Computed values

Calculations on an interstitial Ru atom in 4H-SiC in P6_3mc (spin-polarized, total moment 0 μB at charge state +2 and 1 μB at charge state +1) with DD-r2SCAN (remark: the carrier changes its orbital on the way; such barriers missed their lab check, and real ones can be far lower) yield a Marcus-theory energy barrier to electron capture, initial charge +2 of 0.56 eV, a classical h⁺ capture barrier (CCD curve crossing, q_initial = +1) of 1.30 eV and a Marcus hole-capture barrier, q = +1 of 2.17 eV.